We ran HSE on a pair made of an interstitial hydrogen atom and a vacancy on the aluminum sublattice in 2H-aluminum nitride (charge 0, spin 1, about Cs symmetry, nucleus: Al with 4 N at 1.83 to 1.92 Å, 3.15 Å from the atom with the most spin, mean of 2 alike) and found that its quadrupole coupling constant C_Q(²⁷Al) is -6.16 MHz, its EFG asymmetry parameter η is 0.47, its spin density integrated over the atom's Voronoi cell is -0.003 electrons, its net s-electron spin within the atom's projector augmented-wave sphere is -0.001 electrons, its local p-channel spin population (PAW-sphere projection) is -0.001 electrons and its d contribution to the site's PAW-sphere spin magnetisation is 0.001 electrons. We ran DD-PBE0 on HSE06 geometries on substitutional carbon on the oxygen site in α-alumina [R-3c] (charge +1, spin 1/2, about C1 symmetry, nucleus: Al with 5 O at 1.81 to 2.06 Å, 2.41 Å from the atom with the most spin) (remark: this charge is never the stable one) and found that its quadrupole coupling constant C_Q(²⁷Al) is 5.95 MHz and its spin density integrated over the atom's Voronoi cell is 0.040 electrons.